RhAuIn<sub>4</sub> (P4/mmm) was studied in HSE, where its volume per atom equals 22.3 Å³/atom. LaYPt<sub>4</sub>Ga<sub>4</sub> (P4/nmm) (superlattice period 2 + 2) was studied in GGA-PBEsol, where its average DOS within approximately ±0.4 eV of the Fermi level equals 0.557 states/eV per atom. Within r²SCAN, monoclinic ordered Ag₂SiTe₀.₅S₀.₅Se₂ (Cm, #8) (1:1 superlattice) is found to have a volume per atom of 24.8 Å³/atom. Within DFT-LDA, Ti<sub>3</sub>Ta (Pmmn) is found to have an average DOS within approximately ±0.4 eV of the Fermi level of 1.397 states/eV per atom. Within PBEsol+DMFT, MoWBC<sub>2</sub> (Imm2) (superlattice period 1 + 1) is found to have a largest paramagnetic-state d-shell local moment at long times of 0.145 μB, a largest instantaneous d-shell magnetic moment of 1.719 μB and a quasiparticle mass enhancement of 1.079. Within r2SCAN-L, AgCuAuInBi<sub>2</sub> (Pmm2) (superlattice period 1 + 1) is found to have an average DOS within approximately ±0.4 eV of the Fermi level of 0.383 states/eV per atom. Ca<sub>3</sub>MgN (Pm-3m) was studied in PET-MAD-S 1.6 (machine-learned potential), where its volume per atom equals 24.9 Å³/atom. Within vdW-DF-C09, ZrTiIr (Imma) is found to have an average DOS within approximately ±0.4 eV of the Fermi level of 0.799 states/eV per atom. Within GGA-PBEsol, Ti<sub>6</sub>TlInN<sub>2</sub> (P4/mmm) (superlattice period 2 + 2) is found to have a ΔE<sub>f</sub> of -0.95 eV per atom. Within r2SCAN+D3(BJ), NbMoS<sub>4</sub> (R-3m) (superlattice period 2 + 2) is found to have a volume per atom of 18.8 Å³/atom. Within GGA-PBEsol, TiTaCN (C2/m) is found to have a ΔE<sub>f</sub> of -1.22 eV per atom. Pt<sub>2</sub>Al (I4/mmm) was studied in PET-OMat-S (machine-learned potential), where its elastic constant C<sub>44</sub> equals 65.87 GPa, its Poisson's ratio ν<sub>H</sub> in the Hill approximation equals 0.351, its longitudinal wave velocity of the polycrystalline aggregate equals 4.298 km s⁻¹, its polycrystalline shear wave velocity equals 2.057 km s⁻¹ and its θ<sub>D</sub> from elastic constants equals 279.8 K.